{"formula": "NbAl3", "sg": "No. 139", "case": "D0₂₂, equal triaxial tension", "xc": "DFT (r2SCAN)", "bond distance r_Nb–Al (bond with the largest elongation, mean linear strain 10%) [Å]": 3.171, "bond distance r_Nb–Al (bond with the largest elongation, mean linear strain 12%) [Å]": 3.232, "bond distance r_Nb–Al (bond with the largest elongation, mean linear strain 14%) [Å]": 3.293, "bond distance r_Nb–Al (bond with the largest elongation, mean linear strain 16%) [Å]": 3.354, "bond distance r_Nb–Al (bond with the largest elongation, mean linear strain 18%) [Å]": 3.417, "bond distance r_Nb–Al (bond with the largest elongation, mean linear strain 20%) [Å]": 3.480}